Computed values

## S3SeZn4 [P-43m], Ti_Zn, chemically ordered alloy
HSE06 results
nearest-neighbor Ti-S distance (charge state +2): 2.28 Å
Ti displacement from the ideal lattice site, charge state +2: 0.03 Å
nearest-neighbor Ti-S distance (charge state +1): 2.36 Å
Ti displacement from the ideal lattice site, charge state +1: 0.05 Å
nearest-neighbor Ti-S distance (charge state 0): 2.43 Å
Ti displacement from the ideal lattice site, charge state 0: 0.04 Å

## gaseous Sc(NH2)(OEt)2, name: amidodiethoxoscandium
binary-encounter-Bethe (BEB) theory on G0W0 levels//ωB97X-D3(BJ) results
remark: not checked against measurements
total ionisation cross section σ_ion for 10 eV electrons: 0.143 Å²
total ionisation cross section σ_ion for 12 eV electrons: 1.14 Å²
total ionisation cross section σ_ion for 15 eV electrons: 3.39 Å²
total ionisation cross section σ_ion for 20 eV electrons: 8.24 Å²
total ionisation cross section σ_ion for 30 eV electrons: 15.2 Å²
total ionisation cross section σ_ion for 50 eV electrons: 21.1 Å²